Computed values

According to optB86b-vdW, AbA AbA WSSe bilayer, upper layer S-W-Se and lower layer Se-W-S (bottom to top) (under a vertical pressure of 1 GPa, sites lettered from the bottom, anions in capitals) (remark: not checked against measurements; sensitive to the choice of valence shells) has a stacking energy (enthalpy) relative to AbA BcB of 106.12 meV per unit cell and a d_int (distance between the layers' facing atomic planes) of 3.501 Å.